Computed values

| Crystal | Case | Functional | Remark | ⁶⁹Ga isotropic HFC constant [MHz] | Principal ⁶⁹Ga hyperfine coupling constant of smallest magnitude [MHz] | Principal ⁶⁹Ga hyperfine coupling constant of intermediate magnitude [MHz] | ⁶⁹Ga hyperfine principal value (largest in magnitude) [MHz] |
|---|---|---|---|---|---|---|---|
| amorphous Ga-Zn oxide (Ga:Zn = 2:1) | Ga atom (neighbours O at 1.83, 1.85 and 1.93 Å; nearest metal Zn at 2.96 Å; 1.9 Å from the defect) with the most spin in its sphere at an O vacancy holding one H (charge 0; as H on metal; the missing O was bonded to 2 Ga and 1 Zn; nearest metals Ga at 1.7 Å, Ga at 1.9 Å, Zn at 2.0 Å, Zn at 3.1 Å and Ga at 3.3 Å) | HSE06 on r2SCAN geometries | not checked against measurements; a learned potential made the glass; it may ionize in a larger cell; this method's Ga and In couplings were 30 to 70% too small in two measured radicals; the isotropic part lacks core polarization; this form is never the stable one in HSE06 | 3020 | 2937 | 2940 | 3182 |
| amorphous InGaO_x (In/Ga = 1/2) | Ga atom (neighbours O at 1.86, 1.91, 1.93 and 1.97 Å; nearest metal In at 3.08 Å; 2.0 Å from the defect) at an O vacancy (charge +1; the missing O was bonded to 1 In and 2 Ga; nearest metals Ga at 2.0 Å, In at 2.0 Å, Ga at 2.5 Å, Ga at 3.0 Å and Ga at 3.4 Å) | DFT-r2SCAN | not checked against measurements; a learned potential made the glass; this method's Ga and In couplings were 30 to 70% too small in two measured radicals; the isotropic part lacks core polarization; this form is never the stable one in HSE06 | 283 | 268 | 270 | 311 |
| amorphous In-Ga-Zn-O (In:Ga:Zn = 1:1:2) | Ga atom (neighbours O at 1.83, 1.85, 1.88 and 1.91 Å; nearest metal Zn at 3.17 Å; 4.55 Å from the defect) at an O vacancy holding one H (charge 0; as H on metal; the missing O was bonded to 2 Ga and 1 Zn; nearest metals Ga at 1.5 Å, Zn at 2.0 Å, In at 3.0 Å, Zn at 3.2 Å and Zn at 3.3 Å) | LAK on r2SCAN geometries | not checked against measurements; a learned potential made the glass; the isotropic part lacks core polarization; this form is never the stable one in HSE06 | 118 | 113 | 113 | 126 |
| amorphous InGaZnO4 quenched at 270 K/ps | Ga atom (neighbours O at 1.84 and 1.84 Å; H at 1.66 Å; nearest metal Zn at 2.71 Å; 1.34 Å from the defect) with the most spin in its sphere at an O vacancy holding one H (charge 0; as H on metal; the missing O was bonded to 1 In, 1 Ga and 1 Zn; nearest metals Ga at 1.3 Å, Zn at 2.2 Å, In at 2.3 Å, In at 3.1 Å and Ga at 3.5 Å) | DFT-r2SCAN | not checked against measurements; a learned potential made the glass; it may ionize in a larger cell; this method's Ga and In couplings were 30 to 70% too small in two measured radicals; the isotropic part lacks core polarization; this form is never the stable one in HSE06 | 1548 | 1474 | 1483 | 1688 |